DFT results

| compound | theory | E − E$_{initial}$ [eV] |
|---|---|---|
| Si: silicon with 1 B added and 3 Si removed, in charge state −1, structure 188274 | PBEsol | -2.17 |